| crystal | case | method | remark | outward translational energy of desorbed SiO (estimated, 30.63 eV recoil) [eV] | outward translational energy of desorbed SiO (estimated, 32.31 eV recoil) [eV] | estimated outward translational energy of the desorbed Si atom after a recoil of 34.09 eV [eV] |
|---|---|---|---|---|---|---|
| amorphous SiO2 with 4.1 Si-CH3 per nm² | recoil ejection of Si(CH3) from the surface, kick along the outward normal to the group Si(CH3) as a whole, which has 3 Si-O bonds to the surface and whose Si lies 2.25 Å below the highest atom, 1.45 nm² cell at 0 K | r2SCAN molecular dynamics | not checked against measurements; a learned potential made the glass | 0.24 | 0.68 | 0.95 |